DFT results

bare Ru(0001), reaction [C2H5S]* + Ru(tmm)(CO)3 → [C2H5S]Ru(tmm)(CO)2* + CO (Ru(tmm)(CO)3 = tricarbonyl(trimethylenemethane)ruthenium) at a full inhibitor layer of diethyl disulfide (bound by Et2S2 → 2 C2H5S*; 2.5 per nm²), 1.57 nm² cell, gas at 10 Pa; transition-state theory on r2SCAN+rVV10 (remark: not checked against measurements; from a constrained structure, not a true saddle; with estimated vibrations); log₁₀ of the Arrhenius prefactor for the surface reaction starting from the adsorbed state, in s⁻¹, at 250 °C 12.5; decadic logarithm of the rate coefficient in s⁻¹ for reaction out of the adsorbed state at 250 °C -17.9
amorphous SiO2 with 4.1×10¹⁴ OH/cm², reaction O-H* + HfCl4 → O-HfCl3* + HCl at a full inhibitor layer of (tert-butyl)(dimethylamino)dimethylsilane (bound by SiMe2(tBu)(NMe2) + H* → SiC6H15* + C2H7N; 2.1 per nm²), less one molecule per cell,, lateral cell area 1.45 nm², under 10 Pa of gas; transition-state theory on r2SCAN+rVV10 (remark: not checked against measurements; one patch of a glass that a learned potential made; the slab has a lower form; with estimated vibrations); Arrhenius activation energy of the reaction from the adsorbed state at 250 °C 0.54 eV; log₁₀ of the Arrhenius prefactor for the surface reaction starting from the adsorbed state, in s⁻¹, at 250 °C 13.1; decadic logarithm of the rate coefficient in s⁻¹ for reaction out of the adsorbed state at 250 °C 7.9; log10 of the reverse rate constant in s⁻¹ at 250 °C 11.6; decadic logarithm of the reaction probability per incident molecule at 250 °C 0.0
amorphous HfO2 with 6.7×10¹⁴ OH/cm², reaction Hf(NMe2)4 → HfC8H24N4(H)* (in which the surface's O-H bond parts, with what it took from the surface in brackets; Hf(NMe2)4 = tetrakis(dimethylamido)hafnium) at a full inhibitor layer of phenylphosphonic acid (bound by PhPO3H2 + OH* → PC6H5O3* + H* + H2O; 3.3 per nm²), less one molecule per cell,, 1.19 nm² surface unit cell; r2SCAN+rVV10 (remark: not checked against measurements; one patch of a glass that a learned potential made; the top may be a constrained point on the way into the layer); transition-state level, with the zero of energy at the separated reactants -0.68 eV
pristine (100) surface of TiN, H2 adsorbed on a full inhibitor layer of butanoic acid (bound by nPrCOOH → C4H7O2* + ½ H2; 5.6 per nm²), lateral cell area 1.78 nm², under 10 Pa of gas; transition-state theory on rev-vdW-DF2//r2SCAN+rVV10 (remark: r2SCAN+rVV10 missed its lab check on layers' densities and losses); base-10 logarithm of the equilibrium fractional coverage of the intact adsorbate at 250 °C, without reactions -7.1
clean (111) surface of copper, reaction Cu(hfac)2 → Cu(hfac)* + hfac* (Cu(hfac)2 = bis(hexafluoroacetylacetonato)copper) at a full inhibitor layer of aniline (bound by aniline → C6H6N* + ½ H2; 5.4 per nm²), less one molecule per cell,, 1.48 nm² surface unit cell; rev-vdW-DF2//r2SCAN+rVV10 (remark: not checked against measurements; a lower path may exist; crowded by its periodic images; from a constrained structure, not a true saddle; other bonds change too); activation energy E_a referenced to the adsorbed state 5.46 eV
amorphous Al2O3 with 7.2 OH per nm², reaction C8H17S* + H2 → OctSH + H* at a full inhibitor layer of 1-octanethiol (bound by OctSH + OH* → C8H17S* + H2O; 4.5 per nm²), 1.11 nm² cell; r2SCAN+rVV10 (remark: one patch of a glass that a learned potential made; the slab has a lower form); d_TS(H–S) of the bond formed in the reaction 1.64 angstrom; d_TS(H–Al) of the bond formed in the reaction 1.74 angstrom; H-H distance at the transition state, for a bond that the reaction breaks 1.01 angstrom; d_TS(S–Al) of the bond cleaved in the reaction 2.80 angstrom; lower bound on the saddle-point imaginary frequency 580 cm-1; ZPE correction to the transition-state energy, relative to the separated reactants 0.08 eV
β-Si3N4(0001) with 6.0 OH and 6.0 NH per nm², carrying the product of O-H* + Ru(EtCp)(dmpd) → O-Ru(EtCp)* + Hdmpd, reaction Ru(EtCp)* + H2 → RuH* + EtCpH, 1.50 nm² surface unit cell; ωB97M-V//r2SCAN+rVV10 (remark: not checked against measurements; a lower path may exist; the reference surface relaxed to a lower form; the slab has a lower form); transition-state level, with the zero of energy at the separated reactants 1.01 eV
clean (0001) surface of cobalt, reaction C5H7O2* + H2 → Hacac + H* at a full inhibitor layer of acetylacetone (enol) (bound by Hacac → C5H7O2* + ½ H2; 2.7 per nm²), lateral cell area 1.47 nm², under 10 Pa of gas; transition-state theory on optB88-vdW//r2SCAN+rVV10 (remark: r2SCAN+rVV10 missed its lab check on layers' densities and losses); Arrhenius activation energy of the reaction from the adsorbed state at 250 °C 1.14 eV; decadic logarithm of the rate coefficient in s⁻¹ for reaction out of the adsorbed state at 250 °C -0.1; decadic logarithm of the reaction probability per incident molecule at 250 °C -13.1
NiSi(010) (bare, space group Pnma, shortest axis b), reaction Hf(NEtMe)4 → Hf(NEtMe)3* + NEtMe* (with further changes of bonds; Hf(NEtMe)4 = tetrakis(ethylmethylamido)hafnium), 2.26 nm² surface unit cell; rev-vdW-DF2//r2SCAN+rVV10 (remark: r2SCAN+rVV10 missed its lab check on barriers; other bonds change too; the saddle may be that of another motion; the slab has a lower form); activation energy E_a referenced to the adsorbed state 1.22 eV; transition-state level, with the zero of energy at the separated reactants -1.32 eV
hydroxylated rutile SnO2(110) carrying 4.7 terminal OH per nm² and 4.7 bridging OH per nm², reaction O-H* + MoO2Cl2 → O-MoOCl2(OH)*, 1.29 nm² surface unit cell; r2SCAN+rVV10 (remark: other bonds change too; sensitive to the slab's thickness); lower bound on the saddle-point imaginary frequency 243 cm-1
Mo native oxide, modeled as a-MoO3 with 4.1 OH/nm², reaction Hf(NMe2)4 → Hf(NMe2)3* + NMe2* (Hf(NMe2)4 = tetrakis(dimethylamido)hafnium) at a full inhibitor layer of 3-hexyne (bound by hexyne + H* → C6H11*; 2.7 per nm²), less one molecule per cell,, lateral cell area 1.46 nm², under 10 Pa of gas; transition-state theory on HSE06-D3(BJ)//r2SCAN+rVV10 (remark: not checked against measurements; a surface atom is drawn up, over an unknown barrier; from a constrained structure, not a true saddle; one patch of a glass that a learned potential made; with estimated vibrations); decadic logarithm of the rate coefficient in s⁻¹ for reaction out of the adsorbed state at 250 °C 6.9
Si(100)-(2×1), with one H on each dimer atom versus amorphous Si3N4 with 4.3 NH2 and 4.3 NH per nm², initial uptake of bis(acetylacetonato)dioxomolybdenum with no inhibitor, precursor at 10 Pa; transition-state theory on optB88-vdW//r2SCAN+rVV10 (no better than guessing on published processes) (remark: r2SCAN+rVV10 missed its lab check on sticking probabilities; first steps on ideal surfaces, not a film's selectivity; one patch of a glass that a learned potential made; the slab has a lower form; this approach missed its lab check on selectivity; uptake on Si3N4 may be too low); log10 of the ratio of the uptake rate on H-terminated Si to that on Si3N4 at 150 °C -2.4; log10 of the ratio of the uptake rate on H-terminated Si to that on Si3N4 at 250 °C -2.8
clean (110) surface of tungsten, reaction C8H18O3P* → C8H18O2P* + O* at a full inhibitor layer of octylphosphonic acid (bound by OctPO3H2 → PC8H18O3* + ½ H2; 5.4 per nm²), 1.48 nm² surface unit cell; transition-state theory on optB88-vdW//r2SCAN+rVV10 (remark: r2SCAN+rVV10 missed its lab check on layers' densities and losses; an unconfirmed saddle; the saddle covers only part of the step; with estimated vibrations); activation energy of the forward reaction from the local Arrhenius slope at 250 °C 1.03 eV; log10 of the first-order rate constant of the forward reaction in s⁻¹ at 250 °C 3.6; log10 of the site-normalized forward reaction rate in s⁻¹ at 250 °C, treating the reaction as irreversible 3.6
AlN(0001) surface (3/4 ML NH2 + 1/4 ML NH3 atop Al) bearing N-MoOCl3* formed from N-H* and MoOCl4 with release of HCl, reaction MoOCl3* + H2 → MoHCl3(OH)*, lateral cell area 1.00 nm², under 10 Pa of gas; transition-state theory on ωB97M-V//r2SCAN+rVV10 (remark: not checked against measurements; the polar slab has an unscreened field; the precursor's own reaction is doubtful; with estimated vibrations); decadic logarithm of the rate coefficient in s⁻¹ for reaction out of the adsorbed state at 250 °C -10.0
hydrogen-terminated silicon (110) surface with one H atom on each topmost Si, reaction Si-H* + RuO4 → Si-(RuO4·H)*, 1.25 nm² surface unit cell; r2SCAN+rVV10 (remark: not checked against measurements); ΔE_rxn (separated reactants → adsorbed products) -2.90 eV
pristine (110) surface of NiAl, reaction Hf(NMe2)4 → C8H23HfN4* + H* (by C-H scission; Hf(NMe2)4 = tetrakis(dimethylamido)hafnium) at a full inhibitor layer of butanethiol (bound by BuSH → C4H9S* + ½ H2; 6.5 per nm²), less one molecule per cell,, 0.92 nm² surface unit cell; optB88-vdW//r2SCAN+rVV10 (remark: not checked against measurements; a lower path may exist; a surface atom is drawn up, over an unknown barrier; from a constrained structure, not a true saddle; the reference layer relaxed to a lower form); transition-state level, with the zero of energy at the separated reactants 3.38 eV; activation energy E_a referenced to the adsorbed state 4.51 eV; transition-state energy difference between the inhibited and uninhibited surfaces (inhibited − uninhibited, each at its best site) 4.62 eV
wurtzite CoO(0001) with 5.7 bridging OH per nm² (a model of cobalt's native oxide), reaction Ru(tmm)(CO)3 → C7H5O3Ru* + H* (by C-H scission, and then H2O leaves to the gas; Ru(tmm)(CO)3 = tricarbonyl(trimethylenemethane)ruthenium) at a full inhibitor layer of aniline (bound by aniline + OH* → C6H6N* + H2O; 3.6 per nm²), less one molecule per cell,, 1.40 nm² cell, gas at 10 Pa; transition-state theory on optB88-vdW//r2SCAN+rVV10 (remark: not checked against measurements; an unconfirmed saddle; other bonds change too; this method nearly closes the oxide's gap; with estimated vibrations); log10 of the reverse rate constant in s⁻¹ at 250 °C 11.8
Si0.5Ge0.5(100)-(2×1), with one H on each dimer atom, reaction Ge-H* + SiCl4 → Ge-SiCl3* + HCl, 1.22 nm² cell, gas at 10 Pa; transition-state theory on optB88-vdW//r2SCAN+rVV10 (remark: r2SCAN+rVV10 missed its lab check on sticking probabilities; one random arrangement of the alloy; other bonds change too; with estimated vibrations); decadic logarithm of the rate coefficient in s⁻¹ for reaction out of the adsorbed state at 250 °C -3.5
disordered RuO2 layer on Ru(0001), with 3.8 OH per nm² (a model of ruthenium's native oxide), reaction Ru(EtCp)2 → C14H17Ru* + H* (by C-H scission, on the surface's metal atoms; Ru(EtCp)2 = bis(ethylcyclopentadienyl)ruthenium) at a full inhibitor layer of (dimethylamino)trimethylsilane (bound by SiMe3(NMe2) + H* → SiC3H9* + C2H7N; 2.5 per nm²), less one molecule per cell,, 1.57 nm² cell, gas at 10 Pa; transition-state theory on r2SCAN+rVV10 (remark: not checked against measurements; from a constrained structure, not a true saddle; one patch of a glass that a learned potential made; with estimated vibrations); log₁₀ of the Arrhenius prefactor for the surface reaction starting from the adsorbed state, in s⁻¹, at 250 °C 13.5; decadic logarithm of the rate coefficient in s⁻¹ for reaction out of the adsorbed state at 250 °C 7.1; log10 of the site-normalized forward reaction rate in s⁻¹ at 250 °C, treating the reaction as irreversible 0.6
amorphous WO3 with 4.1 OH per nm² (a model of tungsten's native oxide), carrying the product of MoO2(acac)2 → MoO2(acac)* + acac*, reaction MoO2(acac)* + H2 → (MoO2(acac)·H2)* (with its H-H bond parted), 1.46 nm² surface unit cell; optB88-vdW//r2SCAN+rVV10 (remark: not checked against measurements; a spin crossing wasn't calculated; one patch of a glass that a learned potential made; the path was followed in a higher electronic state; the precursor's own reaction is doubtful); activation energy E_a referenced to the adsorbed state 1.69 eV; transition-state level, with the zero of energy at the separated reactants 1.58 eV
bare cubic TaN(100), distorted, reaction MoO2(acac)2 → C10H13MoO6* + H* (by C-H scission, with the H going to the surface's N; MoO2(acac)2 = bis(acetylacetonato)dioxomolybdenum), 1.54 nm² cell; r2SCAN+rVV10 (remark: this method missed its lab check on barriers; a structure isn't fully relaxed; crowded by its periodic images; other bonds change too; the adsorbed molecule has a nearly broken bond; the ideal slab's distortion is peculiar to this cell); activation energy E_a referenced to the adsorbed state 0.87 eV
amorphous TiO2 with 4.1 OH per nm², carrying the product of O-H* + Ru(cymene)(chd) → O-Ru(cymene)(chd·H)*, reaction Ru(cymene)(chd·H)* + H2 → RuH(cymene)(chd·H)* + H* (with that H on an atom that held the fragment, and then RuC16H24 leaves to the gas), 1.46 nm² cell; r2SCAN+rVV10 (remark: not checked against measurements; one patch of a glass that a learned potential made); ΔE_rxn (separated reactants → adsorbed products) 0.05 eV; overall energy change of reaction from isolated reactants to isolated products 1.52 eV; desorption energy of the gaseous by-product 1.48 eV
bare β-Mo2N(001), reaction Hf(NMe2)4 → C8H23HfN4* + H* (by C-H scission, on the surface's metal atoms; Hf(NMe2)4 = tetrakis(dimethylamido)hafnium), 1.44 nm² surface unit cell; r2SCAN+rVV10 (remark: this method missed its lab check on barriers; r2SCAN+rVV10's magnetism here may be an artefact; the slab has a lower form); activation energy E_a referenced to the adsorbed state 0.60 eV; transition-state level, with the zero of energy at the separated reactants -3.52 eV